DFT results

Within DFT (r2SCAN), Cu5 Rh1 (110) in P4/mmm (3.7 Å film) is found to have a density of states within about 0.2 eV of the Fermi level of 0.887 states/eV per atom.

Within hybrid DFT (HSE06), Co1 Ni2 Sn4 (110) in C2/m (7.6 Å film) is found to have a work function of 4.5 eV.

WMo2Ge4Si2 in Fmm2 was studied in OFR2, where its density of states within about 0.4 eV of the Fermi level equals 0.194 states/eV per atom.

Cd5 S4 Se1 (100) in I-4 (4.6 Å film) was studied in DFT (LDA) (remark: doubtful: it includes the strain energy of another functional's geometry), where its surface energy equals 0.7 J/m².

The (010) surface of BaVS3 in Cmc21 (5.7 Å film) was studied in HSEsol, where its net magnetic moment equals 0.2 μB per atom.

The (110) surface of Mg5Ag4Zn in P4/mmm (9.4 Å film) was studied in DFT-PBEsol, where its density of states within about 0.2 eV of the Fermi level equals 0.374 states/eV per atom.

An In$_\text{Zn}$ center (site 1 of 2) in Te1 Zn1 in Pmmn (1 in 12) was studied in DD-r2SCANH (remark: doubtful), where its net spin moment of the cell equals 0.000 μB and its largest spin moment on one atom equals 0.000 μB.

Ge4 Ni1 Pd3 in Cc was studied in MACE-MPA-0 (machine-learned potential), where its shear modulus (Hill average) equals 40.01 GPa, its Young's modulus (Hill average) equals 107.6 GPa, its highest zone-centre vibration of the computed cell equals 226.0 cm⁻¹, its energy of mixing from NiGe and PdGe in the Pnma structure equals 22.03 meV/atom, its Poisson's ratio (Hill average) equals 0.345 and its longitudinal speed of sound in a polycrystal equals 4.391 km/s.

Within r2SCAN+SOC, a neutral Ti-on-Zr antisite (site 3 of 3) in Zr5TiN6 in C2/m (36-atom cell, from the pure elements) (remark: doubtful: it includes the strain energy of another functional's geometry) is found to have a formation energy of 0.3 eV.

Au substituting for Cu (site 3 of 3) in ScHf2Cu9 in C2/m (1 in 27) was studied in OFR2 (remark: doubtful: it includes the strain energy of another functional's geometry), where its substitution energy equals -0.2 eV.

A neutral V$_\text{Ba}$ center in Dion–Jacobson CsBa$_2$Nb$_3$O$_{10}$ (32-atom cell, from the pure elements) was studied in DFT-PBEsol, where its formation energy equals 9.3 eV.

Ga1 Mn3 (10-10) in P6$_3$/mmc (13.2 Å film) was studied in DFT-PBEsol (remark: not the ground state; doubtful), where its surface energy equals 1.7 J/m².